Computed values

Task: estimate the r²SCAN result for Ni₇In₄Sn₃ [P6/m, no. 175].
Answer: calculated density 8.57 g/cc, energy relative to competing phases 27 meV atom⁻¹, E_coh 3.92 eV atom⁻¹ and N(EF) 0.56 per eV per atom